DFT results

According to DD-PBE0, interstitial O in non-crystalline Ga-Zn oxide of metal ratio Ga:Zn = 2:1 (site-averaged, Fermi level at the conduction band minimum (n-type limit), ½O2 reference) (remark: a learned potential made the glass; not checked against measurements, and a related check on crystals missed) has a formation energy of the defect in the 0 charge state of 1.08 eV and a formation energy of the defect in the -2 charge state of -3.27 eV.
At the HSE06 level, a Ga vacancy near the interface of SiO2 on the polar faces of GaN (GaN/SiO2, Ga-polar (0001) GaN at interface 1, 5.9 Å into GaN, 4×N coordination, E_F at VBM of GaN, against α-Ga) (remark: one site in one model; a broken-symmetry spin state; a hybrid's energy for a metal is a doubtful reference; not checked against measurements) shows a formation energy, charge state +1 of 7.11 eV.